| formula | case | functional | remark | segregation energy from the sixth atomic layer to the top atomic layer (negative if favourable) [eV] | segregation energy from the sixth atomic layer to the second atomic layer (negative if favourable) [eV] | segregation energy from the sixth atomic layer to the third atomic layer (negative if favourable) [eV] | segregation energy from the sixth atomic layer to the fourth atomic layer (negative if favourable) [eV] |
|---|---|---|---|---|---|---|---|
| clean (110)-oriented AlAs surface | neutral Te atom on As's site, cell cross-section 1.36 nm² parallel to the surface | RPBE//r²SCAN+rVV10 | r2SCAN+rVV10 missed its lab check | -0.95 | -0.38 | -0.42 | -0.25 |
| clean (10-10)-oriented AlN surface | neutral B atom on Al's site, cell cross-section 1.23 nm² parallel to the surface | r²SCAN+rVV10 | this method missed its lab check | -2.25 | -0.51 | -0.11 | -0.11 |